Calculations on the reaction O-H* + Hf(NEtMe)4 → O-Hf(NEtMe)3* + HNEtMe (Hf(NEtMe)4 = tetrakis(ethylmethylamido)hafnium) on amorphous MoO$_3$ with 4.1 OH/nm² (model of the native oxide on Mo) (10 Pa gas pressure, 1.46 nm² cell) with transition-state theory on optB88-vdW//r²SCAN+rVV10 (remark: r2SCAN+rVV10 missed its lab check on sticking probabilities; an upper limit; no saddle was found; one patch of a glass that a learned potential made) yield a decadic logarithm of the reaction probability per incident molecule at 250 °C of 0.0.
Calculations on the gas-phase formation of Ga(NH$_2$NH)(CH$_3$)$_2$ and CH$_4$ from Ga(CH$_3$)$_3$ and N$_2$H$_4$ by protonolysis with transition-state theory with Eckart tunneling on ωB97M-V//ωB97X-D3(BJ) (remark: this method missed its lab check on rates) yield a base-10 logarithm of the high-pressure-limit probability of reaction per collision at 100 °C of -13.3, a base-10 logarithm of the high-pressure-limit probability of reaction per collision at 200 °C of -11.6, a base-10 logarithm of the high-pressure-limit probability of reaction per collision at 300 °C of -10.4 and a base-10 logarithm of the high-pressure-limit probability of reaction per collision at 400 °C of -9.5.
Calculations on the reaction [C6H6N]* + Mo(C6H6)2 → [C6H6N]Mo(C6H6)* + C6H6 at a full inhibitor layer of aniline (bound by aniline + OH* → C6H6N* + H2O; 4.5 per nm²), less one molecule per cell, on amorphous Al$_2$O$_3$ with 7.2 OH per 100 Å² of surface (10 Pa gas pressure, 1.11 nm² cell) with transition-state theory on r²SCAN+rVV10 (remark: not checked against measurements; a structure isn't fully relaxed; from a constrained structure, not a true saddle; one patch of a glass that a learned potential made; the slab has a lower form; the true top may be higher; with estimated vibrations) yield a decadic logarithm of the reaction probability per incident molecule at 250 °C of -22.1.
Calculations on the reaction O-H* + Ti(NMe2)4 → O-Ti(NMe2)3* + HNMe2 (Ti(NMe2)4 = tetrakis(dimethylamido)titanium) on amorphous TiO$_2$ with 4.1 OH per 100 Å² of surface (10 Pa gas pressure, 1.46 nm² cell) with transition-state theory on optB88-vdW//r²SCAN+rVV10 (remark: r2SCAN+rVV10 missed its lab check on sticking probabilities; an upper limit; no saddle was found; one patch of a glass that a learned potential made) yield a decadic logarithm of the reaction probability per incident molecule at 250 °C of 0.0.